PET-OMAD-S (machine-learned potential) predicts that MgBC (P-6m2) has a volume of 9 A^3/atom. DFT-PBE predicts that the (111) surface of Pt (Fm-3m) (20.5 Å film) has an average DOS within approximately ±0.2 eV of the Fermi level of 1.839 states/eV per atom. PBE+D3(BJ) predicts that a 2D sheet of ordered Hf₀.₅Zr₀.₅SSe (No. 10) (2 layers) has an effective mass of electrons of 0.38 mₑ. PBE0@PBE gives a 2D sheet of SnCdI₃Br (No. 8) (1 layer) (remark: doubtful) an ionisation energy of 6.6 eV. DFT (LDA) gives Ge substituting for Al (site 4 of 5) in In3Al5P8 (Cm) (1 in 10) (remark: doubtful: it includes the strain energy of another functional's geometry) a ΔE_sub of 1.9 eV. PET-MAD-S 1.6 (machine-learned potential) predicts that Al₈Cu₂PtIr (No. 89) has a volume of 15 A^3/atom. MACE-MPA-0 (machine-learned potential) gives a neutral C vacancy defect (site 6 of 6) in TaSiC₂ (No. 156) (36-atom cell, from the pure elements) a ΔEf of 1.3 eV. DFT-PBE predicts that Fe₂SbAsS₂ (No. 4) (remark: doubtful) has a hole effective mass (harmonic mean over directions) of 1.110 mₑ. DFT-r2SCAN predicts that ordered Cd₀.₇₅Zn₀.₂₅S (No. 8) has a computed band gap Eg of 1.7 eV. r2SCAN+rVV10 gives Mn substituting for Sc (site 2 of 2) in Sc2Au2SnGe (P-4m2) (1 in 8) (remark: doubtful: it includes the strain energy of another functional's geometry) a ΔE_sub of 2.2 eV. DFT-r2SCAN predicts that As substituting for P in a sheet of PbPTe3 (1 in 6) has a cell parameter a of 7.472 Å, a distance between the outermost atomic planes of 3.815 Å, a mean distance between the dopant and its 4 nearest neighbours of 2.540 Å and a change in the in-plane area per atom of 0.185 %. r2SCAN+rVV10 gives a neutral Nb vacancy in ZrNb2TaSi8 (C222) (36-atom cell) an average DOS within approximately ±0.4 eV of the Fermi level of 0.279 states/eV per atom. DFT-HSE06 predicts that AlMnO₂Cl₂ (No. 25) has a highest spin moment of any atom of 3.353 μB. PBE+D3(BJ) gives ordered Hf₀.₇₅Zr₀.₂₅SeTe (No. 8) a mean nearest-neighbour (NN) distance of selenium for a coordination number of 3 of 2.671 Å. DFT-PBEsol gives Mn3Ge (Pm-3m) a cell parameter a of 3.593 Å. DFT (LDA) predicts that Hg4TeSe3 (P-43m) has an ω_max(Γ) of the simulation cell of 172.0 cm-1 and a ΔH_mix relative to HgTe (F-43m) and HgSe (F-43m) of 9.057 meV/atom. PBE+D3(BJ) predicts that a 2D sheet of MoTaSe₂S₂ (No. 8) (2 layers) (remark: doubtful) has an electron work function of 5.4 eV. HSE06@PBE gives Na₃HF₂ (No. 12) a computed lowest direct bandgap of 5.385 eV. DFT-PBEsol predicts that the HfN(10-10) surface (No. 194) (10.8 Å film) has a surface energy per unit area of 2.4 J/m^2. DFT-r2SCAN gives Ta substituting for Nb in Ca2BiNbO6 (Amm2) (1 in 4) (remark: doubtful) a ΔE_sub of -0.5 eV. DFT-PBE predicts that Co₆NbTi (No. 123) has a cell parameter a of 3.624 Å, a c-axis length of 7.224 Å, a calculated density of 8.650 g cm⁻³, a nearest-neighbor distance averaged over all atoms of 2.543 Å and a mean nearest-neighbour (NN) distance of niobium for a coordination number of 12 of 2.575 Å. PET-OMAD-S (machine-learned potential) gives the ordered Mg₀.₅Zn₀.₅Se(11-20) surface (No. 156) (8.2 Å film) a surface energy per unit area of 0.4 J/m^2. DFT-PBEsol gives ordered Mg₀.₅Cd₀.₅S₀.₅Se₀.₅ (No. 25) a cell parameter a of 4.163 Å, a length of lattice vector b of 4.170 Å and a c-axis length of 5.826 Å. PET-OMat-S (machine-learned potential) gives SnGaAg₂Cu₄ (No. 38) an isotropic shear modulus μ (Hill approximation) of 28.52 GPa, a Young's modulus E in the Hill approximation of 77.92 GPa, an ω_max(Γ) of the simulation cell of 206.6 cm-1, a ΔH_mix relative to Cu₆GaSn (P-6m2) and Ag₆GaSn (P-6m2) of 40.41 meV/atom, a Poisson's ratio (Hill) of 0.366 and a polycrystalline P-wave velocity of 3.881 km s⁻¹.